Calculated properties

zinc-blende cadmium sulfide (+3.6% axial strain along [111] at fixed cross-section) was studied in DFT-PBEsol, where its strain energy per atom equals 8.617 meV/atom and its uniaxial stress σ (positive in tension) equals 3.378 GPa.